Computed values

1. anti-Ruddlesden–Popper Bi2Ca4O, +1% uniaxial deformation along [100]: r2SCAN calculated VBM–CBM gap 1.16 eV
2. trigonal Sn6Cu5Au (P-3m1): r2SCAN density of states N(E) averaged over approximately EF ± 0.4 eV 0.313 states/eV per atom
3. GdSn3 (P4/mmm): MS0 density of states N(E) averaged over approximately EF ± 0.4 eV 0.502 states/eV per atom, largest single-site spin moment (m_max) 6.921 μB
4. rhombohedral Ga4In3P3Sb4 (R3m), pressure: 8 GPa: r2SCAN volume strain εV -10.55 %
5. rhombohedral NiPd4 (R-3m), treated as non-magnetic: PBEsol atomic volume 13.8 A^3/atom
6. tetragonal CaAl2S4 (calcium thioaluminate) (I4/m): HSE06 (remark: doubtful) direction-averaged hole mass mh (harmonic mean) 0.833 m₀
7. monoclinic O (oxygen) (C2/m), pressure: 6 GPa: PBEsol+D3(BJ) calculated direct band gap 0.941 eV
8. KNbSe2 (P63/mmc): HSE06 formation energy from the elements -1.15 eV per atom
9. tetragonal Bi5InBa2 (I4mm): PBEsol density of states N(E) averaged over approximately EF ± 0.2 eV 0.592 states/eV per atom, Hill shear modulus 16.57 GPa, Hill-averaged Young's modulus 43.20 GPa, elastic modulus C11 72.83 GPa, elastic modulus C12 21.53 GPa, elastic modulus C13 28.28 GPa
10. tetragonal Ca2Cs2PAs (P4mm): PBEsol conduction-band effective mass 0.51 m₀
11. orthorhombic Ni5CrTi6 (Cmmm): PBEsol (remark: without LO-TO splitting) highest Γ-point phonon frequency 315 cm⁻¹
12. monoclinic SnSr2H8 (C2/m): HSE06 a-axis length 9.882 Å, lattice constant b 7.536 Å, unit-cell parameter c 4.612 Å, density 3.097 g/cm3, ⟨dNN⟩ 2.054 Å, lattice parameter β (conventional cell) 109.4 deg
13. Nb2As2P (Cm), on the lattice of Mo2As2P: HSE12 calculated VBM–CBM gap 0.00 eV
14. tetragonal Rh6CoTa (P4/mmm): PBEsol atomic volume 13.7 A^3/atom
15. rock-salt TiC (Fm-3m): LDA (remark: without LO-TO splitting) highest Γ-point phonon frequency 551 cm⁻¹
16. orthorhombic Ta3C2 (Cmcm): AM05 (remark: doubtful: it includes the strain energy of another functional's geometry) formation energy from the elements -0.50 eV per atom